Simulation summary

formula	space group	theory	result
Ag2MgBaAs2O8	No. 147	DFT-PBEsol	electron band mass 0.33 m₀
AgCuHgSiSe4	I-4	PET-OMAD-S (machine-learned potential)	G_VRH 19.69 GPa; Young's modulus (Voigt–Reuss–Hill average) 53.35 GPa; elastic constant C11 79.48 GPa; elastic constant C12 55.86 GPa; elastic constant C13 52.03 GPa; elastic constant C33 73.52 GPa